{"formula": "bare, unpassivated (100) MgO", "case": "surface Mg atom (bonded to 5 O, and to Cl of the adsorbate; 0.1 Å above the adsorbate-free surface's top heavy atom; one of 4 alike) beside intact adsorbed TaCl5, coverage 0.71 per nm²", "xc": "HSE06 ΔSCF on r2SCAN+rVV10 geometries", "remark": "its lab check passed, but had no case like this; a bond of the surface opens", "XPS chemical shift of Mg 2p3/2 from the substrate component [eV]": 0.89}